Computed values

| formula | system | theory | remark | result |
|---|---|---|---|---|
| clean m-HfO2(001) | surface Hf atom (bonded to 4 O, and to O of the adsorbate; 0.9 Å below the adsorbate-free surface's top heavy atom) beside reacted HCOOH (split into CHO2 (on Hf) and H (on O)), surface coverage 0.95 nm⁻² | r2SCAN ΔSCF on r2SCAN+rVV10 geometries | its lab check passed, but had no case like this; the surface is metastable, as it has a lower form; other products may be lower; less sure for a transition metal in a compound | core-level Hf 4f7/2 binding-energy shift (relative to the substrate's own line) 0.13 eV; initial-state part of the Hf 4f7/2 shift (relative to the substrate's own line) -0.15 eV; final-state (screening) part of the Hf 4f7/2 shift (relative to the substrate's own line) 0.28 eV |
| α-cristobalite SiO2(101) slab with single (Q3) silanols at a coverage of 4.9 nm⁻² | Hf atom (in a molecule with no bond to the surface; bonded to 2 Cl and 10 C) of intact adsorbed HfCp2Cl2, surface coverage 0.61 nm⁻² | HSE06 ΔSCF on r2SCAN+rVV10 geometries | not checked against measurements; less sure for a transition metal in a compound | core-level Hf 4f7/2 binding-energy shift (relative to Hf bonded to 2 Cl and 10 C in gaseous HfCp2Cl2) 0.07 eV |
| p(2×1)-O/Mo(110) (0.5 ML, threefold hollow) | Hf atom (in C12H30HfN3; bonded to 3 N, and to 2 O of the surface) of reacted Hf(NEt2)4 (split into C12H30HfN3 (on O) and C4H10N (on Mo)), surface coverage 0.55 nm⁻² | PBEsol ΔSCF on r2SCAN+rVV10 geometries | not checked against measurements; other products may be lower; less sure for a transition metal in a compound | core-level Hf 4f7/2 binding-energy shift (relative to Hf bonded to 4 N in gaseous Hf(NEt2)4, after adding the adsorbate-free surface's work function) 0.78 eV |
| uncovered (0001) face of ruthenium | Hf atom (bonded to 4 N, and to 2 Ru of the surface) of intact adsorbed Hf(NEt2)4, surface coverage 0.63 nm⁻² | PBEsol ΔSCF on r2SCAN+rVV10 geometries | not checked against measurements; less sure for a transition metal in a compound | core-level Hf 4f7/2 binding-energy shift (relative to Hf bonded to 4 N in gaseous Hf(NEt2)4, after adding the adsorbate-free surface's work function) 0.44 eV |
| bare zinc-blende ZnS(110) | Hf atom (bonded to 4 Cl, and to 2 S and Zn of the surface) of intact adsorbed HfCl4, surface coverage 0.82 nm⁻² | HSE06 ΔSCF on r2SCAN+rVV10 geometries | not checked against measurements; less sure, as electrons probably drifted into a level that the hole pulls down; less sure for a transition metal in a compound | core-level Hf 4f7/2 binding-energy shift (relative to Hf bonded to 4 Cl in gaseous HfCl4) -1.47 eV |
| hydroxylated m-ZrO2(-111) at a bridging OH coverage of 4.5 nm⁻² | Hf atom (in C6H17HfN2O; bonded to 2 N and O, and to 2 O of the surface) of the adsorbed product of the step O-Hf(NEtMe)3* + H2O → O-Hf(NEtMe)2(OH)* + HNEtMe (earlier: Hf(NEtMe)4 binds at O-H and loses NEtMe as HNEtMe), surface coverage 0.75 nm⁻² | HSE06 ΔSCF on r2SCAN+rVV10 geometries | not checked against measurements; the product may have lower forms; less sure for a transition metal in a compound | core-level Hf 4f7/2 binding-energy shift (relative to Hf bonded to 4 N in gaseous Hf(NEtMe)4) 0.18 eV |
| a-Al2O3 (7.2 OH/nm²) | Hf atom (in a molecule with no bond to the surface; bonded to 12 C) of intact adsorbed HfCp2Me2, surface coverage 0.90 nm⁻² | r2SCAN ΔSCF on r2SCAN+rVV10 geometries | not checked against measurements; one small patch, and a learned potential made the glass; the surface is metastable, as it has a lower form; less sure for a transition metal in a compound | core-level Hf 4f7/2 binding-energy shift (relative to Hf bonded to 12 C in gaseous HfCp2Me2) -0.64 eV; initial-state part of the Hf 4f7/2 shift (relative to Hf bonded to 12 C in gaseous HfCp2Me2) 0.06 eV; final-state (screening) part of the Hf 4f7/2 shift (relative to Hf bonded to 12 C in gaseous HfCp2Me2) -0.70 eV |
| uncovered (111) face of aluminum | Hf atom (bonded to 3 N and 5 C) of intact adsorbed HfCp(NMe2)3, surface coverage 0.91 nm⁻² | PBEsol ΔSCF on r2SCAN+rVV10 geometries | not checked against measurements; the hole is probably overscreened in this small cell; a charge-transfer final state, so the main line may lie higher; less sure for a transition metal in a compound | core-level Hf 4f7/2 binding-energy shift (relative to Hf bonded to 3 N and 5 C in gaseous HfCp(NMe2)3, after adding the adsorbate-free surface's work function) 0.13 eV |
| a-Ta2O5 (4.7 OH/nm²) | Hf atom (in C8H26HfN4; bonded to 4 N, and to 2 O of the surface) of reacted Hf(NMe2)4 (turned into C8H26HfN4 (with H2 from the slab, on O)), surface coverage 0.79 nm⁻² | HSE06 ΔSCF on r2SCAN+rVV10 geometries | not checked against measurements; one small patch, and a learned potential made the glass; the surface is metastable, as it has a lower form; other products may be lower; less sure for a transition metal in a compound | core-level Hf 4f7/2 binding-energy shift (relative to Hf bonded to 4 N in gaseous Hf(NMe2)4) 0.85 eV |
| clean wurtzite ZnO(10-10) | Hf atom (bonded to 4 Cl, and to 2 O of the surface) of intact adsorbed HfCl4, surface coverage 0.75 nm⁻² | HSE06 ΔSCF on r2SCAN+rVV10 geometries | not checked against measurements; less sure, as electrons probably drifted into a level that the hole pulls down; less sure for a transition metal in a compound | core-level Hf 4f7/2 binding-energy shift (relative to Hf bonded to 4 Cl in gaseous HfCl4) -1.49 eV |
| clean anatase TiO2(101) | Hf atom (bonded to 4 Cl, and to 3 O of the surface) of intact adsorbed HfCl4, surface coverage 0.86 nm⁻² | HSE06 ΔSCF on r2SCAN+rVV10 geometries | not checked against measurements; less sure for a transition metal in a compound | core-level Hf 4f7/2 binding-energy shift (relative to Hf bonded to 4 Cl in gaseous HfCl4) -1.79 eV |
| clean β-Si3N4(10-10) slab | Hf atom (bonded to 4 Cl, and to 2 N of the surface) of intact adsorbed HfCl4, surface coverage 0.76 nm⁻² | PBEsol ΔSCF on r2SCAN+rVV10 geometries | not checked against measurements; partly dissociated, with a bond stretched by over 18%; at best metastable, as a reacted form is lower; less sure, as electrons probably drifted into a level that the hole pulls down; less sure for a transition metal in a compound | core-level Hf 4f7/2 binding-energy shift (relative to Hf bonded to 4 Cl in gaseous HfCl4) -0.25 eV |
| Si0.5Ge0.5(100)-(2×1), with one Cl on each dimer atom | Hf atom (in C8H24HfN4; bonded to 4 N, and to Cl of the surface) of reacted Hf(NMe2)4 (turned into C8H24ClHfN4 (with Cl from the slab, on Si)), coverage 0.82 per nm² | HSE06 ΔSCF on r2SCAN+rVV10 geometries | not checked against measurements; one random arrangement of the alloy; other products may be lower; less sure for a transition metal in a compound | core-level Hf 4f7/2 binding-energy shift (relative to Hf bonded to 4 N in gaseous Hf(NMe2)4) 0.50 eV |